Simulation summary

Calculations on the O_i–Se_Si complex in diamond cubic Si (net spin 1 μB at charge +1 and 0 μB at charge 0) with DFT-r2SCAN (remark: from an extrapolated curve; such barriers missed their lab check, and real ones can be far lower) yield an electron capture barrier Eb (classical, CCD, initial charge state q = +1) of 0.41 eV.